first transition state in the aqueous cleavage of the Si-O bond of Si(OPO(OH)2)(OSiH3)2-OSiH3 (a cluster model of SiO2) by acid hydrolysis with H3O⁺, 3 further explicit waters, etchant at 1 mol/L, associative path; at this point: Si-O forms by B3LYP-D4/C-PCM => interatomic distance r(Si-O) for the bond to the departing group 1.618 Å, imaginary frequency (absolute value) 85 1/cm, interatomic distance r(Si-O) for the developing bond 2.203 Å, forming bond–leaving group bond angle 83 °
the third transition state in the aqueous cleavage of the Si-O bond of Si(OH)2-O in the ring Si(OH)2O(SiH2O)3 (a cluster model of SiO2) by water (helped by H3PO4), 3 further explicit waters, etchant at 1 mol/L, associative path; at this point: Si-O breaks by B3LYP-D4/C-PCM => interatomic distance r(Si-O) for the bond to the departing group 2.166 Å, imaginary frequency (absolute value) 101 1/cm
intermediate in the aqueous cleavage of the Si-O bond of SiF-O at a corner of the cage Si4O6, whose other corners bear H (a cluster model of SiO2) by HF, 3 further explicit waters, etchant at 1 mol/L, associative path; at this point: adduct by B3LYP-D4/C-PCM => interatomic distance r(Si-O) for the bond to the departing group 1.692 Å
gas-phase reaction SiCl3(CH2CH2CH3) + Si(OCH3)(OSiH3)3 → SiCl2(OCH3)(CH2CH2CH3) + SiCl(OSiH3)3, second reactant: a molecular model of a methoxy group; surface modeled: silica by ωB97X-D3(BJ) => newly formed Si–O bond distance in product 1 1.62 Å, Mayer bond order between the newly bonded Si and O atoms in the first product 1.26, Hirshfeld stockholder charge on the first product's silicon atom 0.42 e, Si–Cl internuclear separation for the new bond in the second-listed product 2.06 Å, Mayer bond index for the Si-Cl bond formed in the second product 1.12, Hirshfeld charge of the reaction-site Si atom in the second product 0.57 e